Calculated properties

At the r2SCAN+U level, Dy$_{2}$Co(SO$_{4}$)$_{2}$(TeO$_{3}$)$_{2}$ [P$\bar{1}$, triclinic] shows a root-mean-square displacement of dysprosium atoms along a at 298 K of 0.084 Å, a r.m.s. amplitude of vibration of dysprosium parallel to the b axis at 298 K of 0.078 Å, an rms displacement of Dy along c at 298 K of 0.082 Å, a root-mean-square displacement of cobalt atoms along a at 298 K of 0.083 Å, a r.m.s. amplitude of vibration of cobalt parallel to the b axis at 298 K of 0.087 Å and an rms displacement of Co along c at 298 K of 0.081 Å.
At the r2SCAN + spin-orbit coupling level, mobile holes (h⁺) in barium closo-dodecaborate [P31c, trigonal] (remark: The holes are so heavy that they may hop rather than move in bands, which the calculation assumes) shows a S (600 K, doping 1e+18 cm⁻³) of 852 μV K⁻¹, a S (600 K, doping 1e+19 cm⁻³) of 654 μV K⁻¹, a S (600 K, doping 1e+20 cm⁻³) of 456 μV K⁻¹ and a S (600 K, doping 1e+21 cm⁻³) of 257 μV K⁻¹.
At the r2SCAN+rVV10 level, Ba$_{4}$SnP$_{4}$ [P4$_{2}$/nmc, tetragonal] shows a root-mean-square displacement of Ba along one axis at 298 K of 0.118 Å, a root-mean-square displacement of Sn along one axis at 298 K of 0.099 Å and a root-mean-square displacement of P along one axis at 298 K of 0.118 Å.
According to r2SCAN + spin-orbit coupling, holes in MgScRhO4 [Imma] has a S (600 K, doping 1e+18 cm⁻³) of 678 μV K⁻¹, a S (600 K, doping 1e+19 cm⁻³) of 480 μV K⁻¹, a S (600 K, doping 1e+20 cm⁻³) of 286 μV K⁻¹ and a S (600 K, doping 1e+21 cm⁻³) of 128 μV K⁻¹.